When the Hf_Al-C_Al associate in sapphire (Al2O3) (charge +1, spin 1/2, about C3 symmetry, nucleus: Al with 6 O at 1.82 to 2.14 Å, 3.19 Å from the atom with the most spin, mean of 3 alike) is calculated with PBEsol on HSE06 geometries (remark: this charge is never the stable one; the isotropic part lacks core polarization), the a_iso(²⁷Al) is 17.1 MHz and the b(²⁷Al) = (A∥ − A_iso)/2 is 1.50 MHz.

When the Mg_Al-Ca_Al associate in AlN (charge -1, spin 1/2, about Cs symmetry, nucleus: Al with 4 N at 1.89 Å, 4.15 Å from the atom with the most spin, mean of 2 alike) is calculated with r2SCAN on HSE06 geometries (remark: the isotropic part lacks core polarization), the a_iso(²⁷Al) is 0.54 MHz and the b(²⁷Al) = (A∥ − A_iso)/2 is 0.24 MHz.